{"formula": "GaLa2Ni", "sg": "P4/mmm", "xc": "DFT (r2SCAN)", "mean atomic volume [Å^3/atom]": 24.4}
{"formula": "BaPt4Cd", "sg": "F-43m", "case": "-2% biaxial strain in the (001) plane", "xc": "PET-MAD-S 1.6 (machine-learned potential)", "mean atomic volume [Å^3/atom]": 19.2}
{"formula": "ordered Ba0.5Sr0.5LaAu4", "sg": "Immm", "xc": "vdW-DF3-opt2", "near-Fermi-level density of states (DOS, window half-width ≈ 0.4 eV) [states/eV per atom]": 0.563}
{"formula": "AsGa6P2Sb3", "sg": "P3m1", "xc": "SevenNet-l3i5 (machine-learned potential)", "remark": "without LO-TO splitting", "ω_max(Γ) [1/cm]": 332}
{"formula": "In2GaAsSb2", "sg": "Cm", "xc": "DFT (r2SCAN)", "unit-cell parameter a [Å]": 6.428, "b-axis length [Å]": 5.646, "lattice parameter c [Å]": 8.383, "mass density [g/cm^3]": 6.924, "mean nearest-neighbour distance [Å]": 2.807, "β (conventional cell) [deg]": 103.1}
{"formula": "CoPt3Si8", "sg": "Cmmm", "xc": "hybrid DFT (HSE06)", "Debye temperature (elastic) [K]": 303.5}
{"formula": "ordered Zn1.5Cd0.5OS", "sg": "C2", "case": "+2% biaxial strain in the (001) plane", "xc": "DFT (PBEsol)", "lowest zone-centre optic mode frequency (negative when imaginary) [1/cm]": 77.93}
{"formula": "HfNb2P4W", "sg": "Pmm2", "xc": "DFT (PBEsol)", "near-Fermi-level density of states (DOS, window half-width ≈ 0.2 eV) [states/eV per atom]": 0.335, "Voigt–Reuss–Hill shear modulus [GPa]": 115.1, "aggregate Young's modulus Y (VRH) [GPa]": 290.1, "ν_VRH": 0.260, "longitudinal sound velocity v_l (polycrystalline) [km s⁻¹]": 6.308, "polycrystalline transverse sound velocity [km s⁻¹]": 3.593}
{"formula": "AgAlCd2Te4", "sg": "I-42m", "xc": "r2SCANh", "computed E_gap [eV]": 1.87}
{"formula": "GaGeRu2", "sg": "P4/mmm", "xc": "hybrid DFT (HSE06)", "bulk modulus K [GPa]": 238}
{"formula": "As3Ga7P2Sb2", "sg": "R3m", "case": "on the lattice of In7P2As3Sb2", "xc": "DFT (PBEsol)", "computed E_gap [eV]": 0.00}
{"formula": "arsenopyrite-type iridium pernitride", "case": "+2.4% biaxial strain in the (010) plane, other dimensions held", "xc": "DFT (PBEsol)", "remark": "without LO-TO splitting", "ω_max(Γ) [1/cm]": 813}
{"formula": "Zn2Cd3SSe4", "sg": "Imm2", "xc": "DFT (r2SCAN)", "average electron effective mass [m₀]": 0.12}
{"formula": "NaAgZnS2", "sg": "P3m1", "xc": "BEEF-vdW", "lowest zone-centre optic mode frequency (negative when imaginary) [1/cm]": 38.99}
{"formula": "AsB4PSb2", "sg": "Amm2", "case": "-0.75% biaxial strain in the (010) plane", "xc": "hybrid DFT (HSE06)", "computed E_gap [eV]": 1.22}
{"formula": "Zr2Cu4ZnAl", "sg": "P-3m1", "xc": "DFT (PBEsol)", "near-Fermi-level density of states (DOS, window half-width ≈ 0.2 eV) [states/eV per atom]": 0.414, "Voigt–Reuss–Hill shear modulus [GPa]": 62.92, "aggregate Young's modulus Y (VRH) [GPa]": 164.1, "elastic tensor component C11 [GPa]": 231.1, "elastic tensor component C12 [GPa]": 101.5, "elastic tensor component C13 [GPa]": 84.87}
{"formula": "Al5GaN5P", "sg": "P3m1", "case": "+3% biaxial strain in the (0001) plane", "xc": "MACE-MPA-0 (machine-learned potential)", "E(ε) − E(0) [meV/atom]": 19.52, "average in-plane normal stress (+ tensile, − compressive) [GPa]": 8.595}
{"formula": "Ag4HfMg", "sg": "Cmmm", "xc": "DFT (PBEsol)", "computed E_gap [eV]": 0.00}
{"formula": "BrHITl", "sg": "Ima2", "xc": "TPSS", "mean atomic volume [Å^3/atom]": 33.2}
{"formula": "AlAs3Ga3N", "sg": "Pm", "case": "+1% biaxial strain in the (001) plane", "xc": "DFT (r2SCAN)", "E(ε) − E(0) [meV/atom]": 2.265, "average in-plane normal stress (+ tensile, − compressive) [GPa]": 1.859}
{"formula": "Al7As5Sb2", "sg": "I-4m2", "xc": "GFN1-xTB (tight binding)", "mean atomic volume [Å^3/atom]": 22.7}
{"formula": "ordered In0.8Al0.2P0.4Sb0.6", "sg": "R3m", "xc": "PBEsol+D3(BJ)", "mean atomic volume [Å^3/atom]": 28.8}
{"formula": "LiCuS", "sg": "F-43m", "xc": "mBJ", "average electron effective mass [m₀]": 0.33}
{"formula": "AlH2I5", "sg": "P1", "xc": "DFT (LDA)", "lowest zone-centre optic mode frequency (negative when imaginary) [1/cm]": 34.83}